Computed values

v2-sregTM gives CdSn3Te4 (cadmium tin telluride) (space group No. 123) a calculated band gap E_g of 0.00 eV. In the lab, CdSn3Te4 (rock salt, Fm-3m) shows an optical gap of 0.8 eV (film, direct, optical transmittance). HSEsol gives the (10-10) surface plane of Y3PtPd2Sn3 intermetallic (space group No. 189) (12.9 Å thick film) a calculated band gap E_g of 0.00 eV. HISS gives ScTiNi intermetallic (space group No. 62) a calculated band gap E_g of 0.00 eV. DFT-HSE06 gives a (110) thin film of HfPtPb intermetallic (about 11 Å thick, with silicon in place of the outermost lead) a calculated band gap E_g of 0.00 eV. DFT-r2SCAN gives Ca2RuIrSn4 (space group Pm) a calculated band gap E_g of 0.00 eV. evGW0@PBEsol predicts that the (010) surface plane of PbS2 (lead sulfide) (space group No. 58) (10.5 Å thick film) has a calculated band gap E_g of 1.57 eV. DFT (LDA) predicts that the (110) surface of NiAl4 (space group I4/mmm) (3.9 Å film) has a calculated band gap E_g of 0.00 eV. DFT-PBEsol gives TaRh intermetallic (space group No. 51) a calculated band gap E_g of 0.00 eV. Experiment gives TaRh (phase not stated) a band gap of 0 eV (a metal, no gap). DFT-PBEsol predicts that the (0001) surface plane of Fe9PtPd2 intermetallic (space group No. 164) (12.7 Å thick film) has a calculated band gap E_g of 0.00 eV. DFT (LDA) gives a (010) thin film of AuAg4Sn intermetallic (thickness t ≈ 9 Å (ordered-cell indices), Sb substitution at the outermost Sn sites) a calculated band gap E_g of 0.00 eV. r2SCAN+rVV10 predicts that an ultrathin sheet of CrSeI (space group No. 59) (1-layer) (remark: doubtful) has a calculated band gap E_g of 0.57 eV. HSE12s predicts that the (010) surface plane of Sr3Pd2Sn3 intermetallic (space group No. 12) (11.7 Å thick film) has a calculated band gap E_g of 0.00 eV. DFT-PBEsol predicts that the (101) surface plane of Ti5Ru4Al intermetallic (space group No. 123) (12.0 Å thick film) has a calculated band gap E_g of 0.00 eV. r2SCAN+D3(BJ) predicts that DySBr (space group No. 59) has a calculated band gap E_g of 0.73 eV. optB86b-vdW predicts that the (100) surface plane of ScBiS3 (scandium bismuth sulfide) (space group No. 11) (6.1 Å thick film) has a calculated band gap E_g of 1.54 eV. DFT (LDA) predicts that KAsF6 (001) (space group No. 12) (12.6 Å thick film) has a calculated band gap E_g of 5.48 eV. WC predicts that Na2CdSTe (11-20) (space group No. 156) (11.4 Å thick film) has a calculated band gap E_g of 1.60 eV. DFT-r2SCAN predicts that the (100) surface plane of ZrCoSi3 (zirconium cobalt silicide) (space group No. 65) (3.8 Å thick film) has a calculated band gap E_g of 0.00 eV. DFT-HSE06 predicts that the (110) surface plane of MoRu3Si2 (molybdenum ruthenium silicide) (space group No. 123) (8.1 Å thick film) has a calculated band gap E_g of 0.00 eV. DFT-HSE06 gives the (100) surface of Ti2NbZn (space group I4/mmm) (5.9 Å film) a calculated band gap E_g of 0.00 eV. DD-r2SCANH predicts that BiSb3Se4Cl4 (space group No. 8) has a calculated band gap E_g of 1.69 eV. DFT-HSE06 gives the (110) surface plane of Zr2Ni2In intermetallic (space group No. 65) (3.8 Å thick film) a calculated band gap E_g of 0.00 eV. HISS gives the (10-10) surface of D019 WIr3 (space group P63/mmc) (19.0 Å film) a calculated band gap E_g of 0.00 eV. DFT-HSE06 gives Cu2ZrF8 (copper zirconium fluoride) (space group No. 97) (remark: doubtful: two programs disagree under PBEsol) a calculated band gap E_g of 5.14 eV.